DFT results

In2FeRuGa2 (Amm2, no. 38) / PBEsol (remark: doubtful: the cell and its end members may not have kept one structure) / energy of mixing from InRuGa and InFeGa in the Cmcm structure 34.30 meV/atom